* cubic Cu (Fm-3m, no. 225), Co on a lattice site, 3.7% Co substitution: PBEsol+DMFT max. long-lived d moment (PM state) 1.031 Bohr magnetons, largest instantaneous d-shell moment m_inst 1.579 Bohr magnetons
* tetragonal NiY2N2 (I4/mmm, no. 139): PBEsol+DMFT max. long-lived d moment (PM state) 0.023 Bohr magnetons, largest instantaneous d-shell moment m_inst 0.876 Bohr magnetons
* orthorhombic MoTaSi(1 0 0) slab (Pnma, no. 62), 6.8 Å thick film: PBEsol+DMFT max. long-lived d moment (PM state) 0.207 Bohr magnetons, largest instantaneous d-shell moment m_inst 1.786 Bohr magnetons, quasiparticle mass enhancement 1.075
* trigonal VSnInBr6 (P312, no. 149): PBEsol+DMFT max. long-lived d moment (PM state) 2.660 Bohr magnetons, largest instantaneous d-shell moment m_inst 2.878 Bohr magnetons